| formula | system | method | remark | result |
|---|---|---|---|---|
| initially bare Si(111), with adatoms and rest atoms (2×2), after adsorbing 2.6 I per nm² | reaction 1/2 I2(g) → I(surface), 1.53 nm² cell | r2SCAN+rVV10 | this method missed its lab check on metals; a rebuilt layer, which a real surface needn't reach | mean energy of reaction for building up this coverage from zero -2.09 eV; mean energy of reaction for raising the coverage from 1.3 per nm² to this value -2.04 eV |
| hydroxylated monoclinic ZrO2 (001) surface with 7.5 bridging OH/nm², after uptake of 0.9 HCl/nm² | reaction HCl(g) → HCl(surface, split or whole), surface area of 1.07 nm² per cell | HSE06//r2SCAN+rVV10 | not checked against measurements | mean energy of reaction for building up this coverage from zero -1.20 eV |
| a-HfO2 surface prepared with 6.7 OH per nm² and then dosed to an uptake of 1.7 HCl per nm² | reaction HCl(g) → HCl(surface, split or whole), surface area of 1.20 nm² per cell | HSE06//r2SCAN+rVV10 | not checked against measurements; a rebuilt layer, which a real surface needn't reach; one patch of a glass that a learned potential made | mean energy of reaction for building up this coverage from zero -1.42 eV; mean energy of reaction for raising the coverage from 0.8 per nm² to this value -1.61 eV |
| initially bare 4H-SiC(11-20) slab + 22.4 O nm⁻² | reaction 1/2 O2(g) → O(surface), surface area of 1.07 nm² per cell | HSE06//r2SCAN+rVV10 | r2SCAN+rVV10 missed its lab check on metals; a lower structure may exist; a rebuilt layer, which a real surface needn't reach | mean energy of reaction for building up this coverage from zero -3.47 eV; mean energy of reaction for raising the coverage from 14.9 per nm² to this value -2.81 eV |
| Ge(111)–H (one H per surface Ge) after uptake of 2.4 O per nm² | reaction O(g) → O(surface), surface area of 1.25 nm² per cell | HSE06//r2SCAN+rVV10 | r2SCAN+rVV10 missed its lab check on metals | mean energy of reaction for building up this coverage from zero -5.21 eV |
| β-Si3N4(0001) (6.0 NH2 nm⁻², 6.0 NH nm⁻²) covered with 5.3 nm⁻² of adsorbed HF | reaction HF(g) → HF(surface, split or whole), surface area of 1.50 nm² per cell | r2SCAN+rVV10 | not checked against measurements | mean energy of reaction for building up this coverage from zero -1.31 eV; mean energy of reaction for raising the coverage from 4.0 per nm² to this value -1.48 eV |
| Ir(100) slab, initially bare, with Cl surface coverage of 0.9 atoms per square nanometre | reaction HCl(g) → Cl(surface) + 1/2 H2(g), surface area of 1.18 nm² per cell | RPBE//r2SCAN+rVV10 | r2SCAN+rVV10 missed its lab check | mean energy of reaction for building up this coverage from zero -0.71 eV |
| OH-bearing a-SiO2 + 1.4 HF(ads)/nm² in a rearranged geometry | reaction HF(g) → HF(surface, split or whole), surface area of 1.45 nm² per cell | rev-vdW-DF2//r2SCAN+rVV10 | not checked against measurements; a rebuilt layer, which a real surface needn't reach; one patch of a glass that a learned potential made | mean energy of reaction for building up this coverage from zero -1.14 eV; mean energy of reaction for raising the coverage from 0.7 per nm² to this value -1.18 eV |
| Ag(111) slab, initially bare, with H surface coverage of 1.2 atoms per square nanometre | reaction H(g) → H(surface), surface area of 0.86 nm² per cell | r2SCAN+rVV10 | this method missed its lab check | mean energy of reaction for building up this coverage from zero -2.25 eV |
| GaAs(110) + 26.6 O/nm² (adsorbed on the bare surface) | reaction H2O(g) → O(surface) + H2(g), surface area of 1.35 nm² per cell | RPA@PBEsol//r2SCAN+rVV10 | r2SCAN+rVV10 missed its lab check on metals; a rebuilt layer, which a real surface needn't reach | mean energy of reaction for building up this coverage from zero 0.05 eV |
| TiN(100) + 1.4 S/nm² (adsorbed on the bare surface) | reaction S(g) → S(surface), surface area of 0.71 nm² per cell | RPBE//r2SCAN+rVV10 | not checked against measurements; a rebuilt layer, which a real surface needn't reach | mean energy of reaction for building up this coverage from zero -3.65 eV |
| F-terminated rutile GeO2(110) (terminal fluorine 5.6 nm⁻², bridging fluorine 5.6 nm⁻²) with HF then adsorbed at a coverage of 0.9 nm⁻² | reaction HF(g) → HF(surface, split or whole), surface area of 1.07 nm² per cell | RPBE//r2SCAN+rVV10 | not checked against measurements; sensitive to the slab's thickness | mean energy of reaction for building up this coverage from zero -0.02 eV |
| NbN(100) + 1.3 H/nm² (adsorbed on the bare surface) | reaction 1/2 H2(g) → H(surface), surface area of 0.78 nm² per cell | r2SCAN+rVV10 | not checked against measurements | mean energy of reaction for building up this coverage from zero -0.06 eV |
| initially bare InP(110), after adsorbing 12.2 O per nm² | reaction 1/2 O2(g) → O(surface), 1.47 nm² cell | rev-vdW-DF2//r2SCAN+rVV10 | r2SCAN+rVV10 missed its lab check on metals; a rebuilt layer, which a real surface needn't reach | mean energy of reaction for building up this coverage from zero -2.97 eV; mean energy of reaction for raising the coverage from 8.2 per nm² to this value -2.92 eV |
| GaN(10-10) + 8.1 H/nm² (adsorbed on the bare surface) | reaction H(g) → H(surface), surface area of 0.99 nm² per cell | HSE06//r2SCAN+rVV10 | not checked against measurements | mean energy of reaction for building up this coverage from zero -3.24 eV |
| initially clean anatase TiO2(001) after substitution of 3.1 O atoms per nm², each by 2 F | reaction O(surface) + 2 HF(g) → 2 F(surface) + H2O(g), surface area of 1.28 nm² per cell | rev-vdW-DF2//r2SCAN+rVV10 | not checked against measurements; the starting surface has a lower form | mean energy of reaction for building up this coverage from zero -2.22 eV; mean energy of reaction for raising the coverage from 1.6 per nm² to this value -1.72 eV |
| Co(0001) slab, initially bare, with H surface coverage of 28.5 atoms per square nanometre | reaction H(g) → H(surface), surface area of 0.63 nm² per cell | r2SCAN+rVV10 | this method missed its lab check; a lower structure may exist | mean energy of reaction for building up this coverage from zero -2.63 eV |
| diamond(100)-(2×1), with one H on each dimer atom, after adsorbing 2.0 O per nm² | reaction O(g) → O(surface), surface area of 1.01 nm² per cell | HSE06//r2SCAN+rVV10 | r2SCAN+rVV10 missed its lab check on metals; a rebuilt layer, which a real surface needn't reach | mean energy of reaction for building up this coverage from zero -4.37 eV |
| Pd(111) slab, initially bare, with O surface coverage of 22.9 atoms per square nanometre | reaction O(g) → O(surface), surface area of 0.79 nm² per cell | rev-vdW-DF2//r2SCAN+rVV10 | r2SCAN+rVV10 missed its lab check; a rebuilt layer, which a real surface needn't reach; its electronic state is in doubt; r2SCAN+rVV10's magnetism here may be an artefact | mean energy of reaction for building up this coverage from zero -3.87 eV |
| HCl-covered tetragonal SrTiO3(001), TiO2-terminated, at 0.8 HCl per nm², starting from the bare surface | reaction HCl(g) → HCl(surface, split or whole), surface area of 1.21 nm² per cell | rev-vdW-DF2//r2SCAN+rVV10 | not checked against measurements | mean energy of reaction for building up this coverage from zero -1.73 eV |
| initially bare Au(100), after adsorbing 11.9 Cl per nm² | reaction Cl(g) → Cl(surface), 1.34 nm² cell | r2SCAN+rVV10 | this method missed its lab check; a rebuilt layer, which a real surface needn't reach | mean energy of reaction for building up this coverage from zero -2.33 eV |
| Nb(110) slab, initially bare, with S surface coverage of 13.0 atoms per square nanometre | reaction S(g) → S(surface), surface area of 0.92 nm² per cell | RPBE//r2SCAN+rVV10 | r2SCAN+rVV10 missed its lab check; a rebuilt layer, which a real surface needn't reach | mean energy of reaction for building up this coverage from zero -5.10 eV |
| asymmetric-dimer Si0.5Ge0.5(100)-p(2×2) dosed from the pristine state to 1.6 adsorbed Cl per nm² | reaction HCl(g) → Cl(surface) + 1/2 H2(g), surface area of 1.23 nm² per cell | r2SCAN+rVV10 | this method missed its lab check on metals; one random arrangement of the alloy | mean energy of reaction for building up this coverage from zero -1.61 eV |
| fluorinated MgO(111), 13.1/nm² bridging F, 1.1/nm² adsorbed HF | reaction HF(g) → HF(surface, split or whole), surface area of 0.92 nm² per cell | HSE06//r2SCAN+rVV10 | not checked against measurements | mean energy of reaction for building up this coverage from zero -0.08 eV |